Computed values

mBJ gives RbBiS2 in R-3m (on the lattice of KBiS2) a calculated direct gap E_g,dir of 2.457 eV.
r2SCAN meta-GGA predicts that AlSrSiH in P3m1, no. 156 has a calculated direct gap E_g,dir of 1.497 eV.
optB88-vdW predicts that YTlSe2 in R-3m, no. 166 has a calculated direct gap E_g,dir of 1.971 eV.
BLYP gives HfSiS4 in I4_1/amd, no. 141 a calculated direct gap E_g,dir of 1.912 eV.